Relaxed structures from a DFT study of atomic N adsorbed on Al/Ni-terminated NiAl(110) precovered with 7.5 Al(CH3) per nm²

They can include metastable forms and reference structures, such as a clean host or a free molecule. Learned potentials proposed many of the starting structures, and made any amorphous part.

A slab (Al39C7H21NNi32), relaxed in rev-vdW-DF2 with the first 32 atoms held:
100
Lattice="9.9787 0 0 -3.3262 9.408 0 0 0 25" pbc="T T F"
Ni 0 0 6
Al 2.495 0 6
Ni 4.989 0 6
Al 7.484 0 6
Al -0.832 2.352 6
Ni 1.663 2.352 6
Al 4.158 2.352 6
Ni 6.652 2.352 6
Ni -1.663 4.704 6
Al 0.832 4.704 6
Ni 3.326 4.704 6
Al 5.821 4.704 6
Al -2.495 7.056 6
Ni 0 7.056 6
Al 2.495 7.056 6
Ni 4.989 7.056 6
Al 0.832 1.176 8.037
Ni 3.326 1.176 8.037
Al 5.821 1.176 8.037
Ni 8.316 1.176 8.037
Ni 0 3.528 8.037
Al 2.495 3.528 8.037
Ni 4.989 3.528 8.037
Al 7.484 3.528 8.037
Al -0.832 5.88 8.037
Ni 1.663 5.88 8.037
Al 4.158 5.88 8.037
Ni 6.653 5.88 8.037
Ni -1.663 8.232 8.037
Al 0.832 8.232 8.037
Ni 3.326 8.232 8.037
Al 5.821 8.232 8.037
Al -0.79 2.408 10.008
Ni 1.698 2.369 10.042
Ni -1.669 4.723 10.045
Ni 3.321 4.665 10.04
Al 2.455 6.998 10.005
Ni -0.022 7.054 10.043
Al 2.494 0.003 10.092
Ni 4.991 0.004 10.096
Al 7.486 0.001 10.057
Al 4.183 2.335 10.094
Ni 6.651 2.351 10.098
Al 0.832 4.704 10.067
Al 5.818 4.704 10.093
Ni 4.998 7.072 10.094
Al 7.464 7.07 10.082
Ni 6.643 9.396 10.096
Al 0.899 1.236 12.039
Ni 8.48 1.452 12.011
Al 4.122 5.8 12.035
Al -0.872 5.909 12.039
Ni 3.124 7.989 12.001
Al 2.57 3.476 12.11
Al 7.482 3.651 12.123
Al 0.715 8.195 12.116
Ni 3.475 1.132 12.238
Al 5.998 1.052 12.165
Ni 5.08 3.406 12.237
Ni 0.032 3.589 12.208
Ni 1.619 5.834 12.205
Ni 6.556 6.004 12.214
Ni -1.813 8.277 12.214
Al 5.67 8.339 12.233
N 4.169 9.401 12.813
Al -0.793 2.334 14.034
Al 2.517 7.045 14.028
Al 2.311 0.142 14.059
Al 4.398 2.184 14.123
Al 0.857 4.693 14.12
Al 5.612 4.835 14.06
Al -2.352 6.952 14.081
H 3.274 8.675 15.832
H 8.06 1.002 15.902
C 8.646 1.935 15.883
C 2.695 7.739 15.86
C 1.934 0.364 15.999
C 5.243 5.127 15.992
C -1.821 6.557 15.954
C 4.766 1.931 16.051
C 1.105 4.515 16.087
H -1.86 5.475 16.148
H -0.793 6.899 16.147
H 4.224 4.795 16.244
H 5.322 6.195 16.24
H -2.39 9.378 16.242
H 4.711 0.866 16.312
H 1.956 1.427 16.282
H 5.781 2.282 16.285
H 8.009 2.744 16.277
H 1.913 3.787 16.27
H 1.703 7.964 16.283
H 3.197 7.038 16.541
H -0.477 1.823 16.562
H 0.203 4.142 16.591
H 5.938 4.58 16.646
H 1.393 5.459 16.569
H -0.663 9.248 16.634
H 4.068 2.473 16.705
H -2.476 7.048 16.689

A slab (Al39C7H21Ni32), relaxed in rev-vdW-DF2 with the first 32 atoms held:
99
Lattice="9.9787 0 0 -3.3262 9.408 0 0 0 25" pbc="T T F"
Ni 0 0 6
Al 2.495 0 6
Ni 4.989 0 6
Al 7.484 0 6
Al -0.832 2.352 6
Ni 1.663 2.352 6
Al 4.158 2.352 6
Ni 6.652 2.352 6
Ni -1.663 4.704 6
Al 0.832 4.704 6
Ni 3.326 4.704 6
Al 5.821 4.704 6
Al -2.495 7.056 6
Ni 0 7.056 6
Al 2.495 7.056 6
Ni 4.989 7.056 6
Al 0.832 1.176 8.037
Ni 3.326 1.176 8.037
Al 5.821 1.176 8.037
Ni 8.316 1.176 8.037
Ni 0 3.528 8.037
Al 2.495 3.528 8.037
Ni 4.989 3.528 8.037
Al 7.484 3.528 8.037
Al -0.832 5.88 8.037
Ni 1.663 5.88 8.037
Al 4.158 5.88 8.037
Ni 6.653 5.88 8.037
Ni -1.663 8.232 8.037
Al 0.832 8.232 8.037
Ni 3.326 8.232 8.037
Al 5.821 8.232 8.037
Al 7.482 0.001 10.006
Al 2.491 0 10.086
Al 4.166 2.346 10.09
Al -0.814 2.374 10.052
Ni 1.68 2.362 10.07
Ni 6.652 2.372 10.058
Al 0.835 4.702 10.095
Ni 3.322 4.685 10.071
Al 5.82 4.707 10.086
Ni 8.314 4.705 10.07
Al 2.48 7.032 10.052
Ni -0.001 7.058 10.07
Ni 5 7.056 10.064
Al 7.482 7.058 10.088
Ni -3.323 9.397 10.063
Ni 1.644 9.401 10.058
Al 0.816 1.182 12.044
Ni 8.305 1.162 11.964
Al -0.801 5.858 12.049
Al 4.147 5.892 12.045
Ni 3.336 8.246 11.966
Al 5.888 1.129 12.086
Al 2.505 3.521 12.113
Al 7.465 3.543 12.108
Al 0.812 8.245 12.11
Ni 3.357 1.17 12.199
Ni -0.031 3.489 12.23
Ni 5.006 3.501 12.2
Ni 1.689 5.921 12.23
Ni 6.643 5.919 12.191
Ni -1.702 8.229 12.19
Al 5.769 8.269 12.184
Al 9.013 2.146 13.97
Al 2.646 7.246 13.971
Al 2.306 0.126 14.051
Al 4.328 2.232 14.07
Al 0.847 4.691 14.068
Al 5.644 4.839 14.051
Al -2.277 6.903 14.063
C 8.584 1.938 15.882
C 2.703 7.702 15.888
C 1.908 0.38 15.98
H 7.922 1.07 16.025
C 4.749 1.932 15.982
C 1.107 4.51 16.024
C 5.284 5.128 15.983
C -1.781 6.56 15.955
H 3.335 8.589 16.046
H 4.744 0.856 16.205
H 1.891 1.451 16.233
H 5.751 2.318 16.216
H 2.024 3.921 16.202
H 4.278 4.77 16.248
H -1.782 5.48 16.166
H 5.339 6.199 16.228
H -0.772 6.943 16.166
H -2.403 9.365 16.229
H 8.051 2.829 16.256
H 1.691 7.941 16.256
H -0.504 1.797 16.508
H 0.277 3.983 16.515
H 1.235 5.479 16.525
H 3.097 6.886 16.508
H 6.003 4.602 16.629
H -0.675 9.306 16.632
H 4.037 2.417 16.665
H -2.472 7.037 16.666
